* dissociation of SnF3⁻ into SnF2⁻ and F in the gas phase: ωB97M-V//ωB97X-D3(BJ) (remark: not checked against measurements) fragmentation energy at 0 K 5.64 eV
* the gas-phase dissociation GaMe3(PMe3)⁺ → GaMe2(PMe3) + CH3⁺: ωB97M-V//ωB97X-D3(BJ) (remark: not checked against measurements) fragmentation energy at 0 K 5.52 eV
* gas-phase dissociation AlMe(SiH3)⁺ → Al(SiH3) + CH3⁺: ωB97M-V//ωB97X-D3(BJ) (remark: not checked against measurements) fragmentation energy at 0 K 5.64 eV
* gas-phase reaction ReO3⁻ → ReO2 + O⁻: ωB97M-V//ωB97X-D3(BJ) (remark: not checked against measurements) fragmentation energy at 0 K 8.51 eV
* gas-phase reaction RhOF⁻ → RhO + F⁻: ωB97M-V//ωB97X-D3(BJ) (remark: not checked against measurements) fragmentation energy at 0 K 3.47 eV
* NH2⁻ + MoF3 fragmentation channel of gas-phase MoF3(NH2)⁻: ωB97M-V//ωB97X-D3(BJ) (remark: not checked against measurements) fragmentation energy at 0 K 3.80 eV
* gas-phase dissociation AuMe3(PMe3)⁻ (in loosely held pieces) → AuMe3⁻ + PMe3: ωB97M-V//ωB97X-D3(BJ) (remark: not checked against measurements; the ion is at best metastable; a dipole-bound anion wouldn't show in this basis) fragmentation energy at 0 K 0.46 eV
* gas-phase dissociation AlH(NMe2)⁺ → AlH + NMe2⁺: ωB97M-V//ωB97X-D3(BJ) (remark: not checked against measurements; a ground state's spin is unsure; the ion is taken intact, though it has a lower isomer) fragmentation energy at 0 K 4.60 eV
* unimolecular decomposition Mn(CO)2⁻ → CO + Mn(CO)⁻ in vacuum: ωB97M-V//ωB97X-D3(BJ) (remark: not checked against measurements; a ground state's spin is unsure; spin-contaminated) fragmentation energy at 0 K 0.57 eV
* gas-phase dissociation GaCl(NMe2)2⁻ → GaCl(NMe2) + NMe2⁻: ωB97M-V//ωB97X-D3(BJ) (remark: not checked against measurements) fragmentation energy at 0 K 3.25 eV
* cleavage of free CF3CHFCF3⁺ into CF3CHCF3 and F with the charge retained on the F fragment, parent molecule: 1,1,1,2,3,3,3-heptafluoropropane: ωB97M-V//ωB97X-D3(BJ) (remark: not checked against measurements) fragmentation energy at 0 K 9.84 eV
* gas-phase dissociation MgCp(SMe)⁺ → Mg(SMe)⁺ + Cp: ωB97M-V//ωB97X-D3(BJ) (remark: not checked against measurements) fragmentation energy at 0 K 2.50 eV
* gas-phase dissociation Ta(NEt)F3⁻ → Ta(NEt)F2⁻ + F: ωB97M-V//ωB97X-D3(BJ) (remark: not checked against measurements) fragmentation energy at 0 K 5.72 eV
* gas-phase dissociation MoPhCl5⁺ (rearranged) → MoPhCl4 + Cl⁺: ωB97M-V//ωB97X-D3(BJ) (remark: not checked against measurements) fragmentation energy at 0 K 7.69 eV
* dissociation of NbFCl4⁻ into NbFCl3⁻ and Cl in the gas phase: ωB97M-V//ωB97X-D3(BJ) (remark: not checked against measurements) fragmentation energy at 0 K 3.90 eV
* reaction LaS⁺(g) → La(g) + S⁺(g): ωB97M-V//ωB97X-D3(BJ) (remark: not checked against measurements; includes a large, rough spin-orbit shift; an atom's spin-orbit lowering may be too small) fragmentation energy at 0 K 10.56 eV
* GaO⁺ + Cl dissociation pathway of isolated GaOCl⁺: ωB97M-V//ωB97X-D3(BJ) (remark: not checked against measurements; unsure, as CCSD(T) disagrees) fragmentation energy at 0 K 3.42 eV
* gas-phase dissociation CH2=CF⁻ → C2HF + H⁻, parent molecule: 1-fluorovinyl radical: ωB97M-V//ωB97X-D3(BJ) (remark: not checked against measurements) fragmentation energy at 0 K 2.97 eV
* the gas-phase dissociation SiMe3(OCH2CF3)⁺ → SiMe2(OCH2CF3)⁺ (rearranged) + CH3: ωB97M-V//ωB97X-D3(BJ) (remark: not checked against measurements) fragmentation energy at 0 K 0.46 eV
* the gas-phase dissociation HfCpMe2⁺ → HfMe2⁺ + Cp: ωB97M-V//ωB97X-D3(BJ) (remark: not checked against measurements) fragmentation energy at 0 K 4.95 eV
* dissociation of TiClBr2⁻ into TiBr2⁻ and Cl in the gas phase: ωB97M-V//ωB97X-D3(BJ) (remark: not checked against measurements; a ground state's spin is unsure) fragmentation energy at 0 K 5.27 eV
* gas-phase dissociation Ir(C5Me5)(cod)⁺ → Ir(cod) + C5Me5⁺, cod: 1,5-cyclooctadiene: ωB97M-V//ωB97X-D3(BJ) (remark: not checked against measurements) fragmentation energy at 0 K 5.82 eV
* gas-phase dissociation SiMe2(NHSiMe3)⁻ → SiMe(NHSiMe3) + CH3⁻: ωB97M-V//ωB97X-D3(BJ) (remark: not checked against measurements) fragmentation energy at 0 K 3.07 eV
* gas-phase dissociation SiF(NHMe)⁺ → SiF + NHMe⁺ (rearranged): ωB97M-V//ωB97X-D3(BJ) (remark: not checked against measurements) fragmentation energy at 0 K 1.27 eV
* the gas-phase dissociation GaMe(OiPr)⁻ → Ga(OiPr) + CH3⁻: ωB97M-V//ωB97X-D3(BJ) (remark: not checked against measurements) fragmentation energy at 0 K 2.32 eV
* gas-phase dissociation MoCl3(OEt)⁺ → MoCl2(OEt) + Cl⁺: ωB97M-V//ωB97X-D3(BJ) (remark: not checked against measurements) fragmentation energy at 0 K 8.22 eV
* the gas-phase dissociation RuCpH(CO)2⁻ → RuCpH(CO)⁻ + CO: ωB97M-V//ωB97X-D3(BJ) (remark: not checked against measurements; the ion is at best metastable; a dipole-bound anion wouldn't show in this basis) fragmentation energy at 0 K 0.83 eV
* Ga(OH)⁺ + H dissociation pathway of isolated GaH(OH)⁺: ωB97M-V//ωB97X-D3(BJ) (remark: not checked against measurements) fragmentation energy at 0 K 3.38 eV
* the gas-phase dissociation AlCpH2⁻ (rearranged) → AlCpH⁻ (rearranged) + H: ωB97M-V//ωB97X-D3(BJ) (remark: not checked against measurements; the ion is at best metastable) fragmentation energy at 0 K 2.19 eV
* the gas-phase dissociation SiMe(CF3)⁻ → Si(CF3)⁻ + CH3: ωB97M-V//ωB97X-D3(BJ) (remark: not checked against measurements) fragmentation energy at 0 K 2.86 eV
* gas-phase dissociation HtBu-amd⁺ → tBu-amd⁺ (rearranged) + H, parent molecule: N,N'-di-tert-butylacetamidine: ωB97M-V//ωB97X-D3(BJ) (remark: not checked against measurements) fragmentation energy at 0 K 1.97 eV
* the gas-phase dissociation TaCl4(O2CH)⁻ → TaCl4⁻ + O2CH: ωB97M-V//ωB97X-D3(BJ) (remark: not checked against measurements; a ground state's spin is unsure) fragmentation energy at 0 K 4.92 eV